Simulation summary

Within r²SCAN+SOC, In substituting for Zn in BaAuZn2Si [I4mm] (1 in 10) is found to have a N(E) within ~0.4 eV of EF of 0.358 states/eV per atom.